Computed values

DFT-r2SCAN gives Rb2HfCl2I4 [C2/m] (+0.5% uniaxial strain along [100]) an average volume per atom of 38.7 Å³/atom.

DFT-PBEsol gives AgCu2I4 [P-42m] (+2.4% biaxial strain in the (001) plane) an average volume per atom of 31.1 Å³/atom.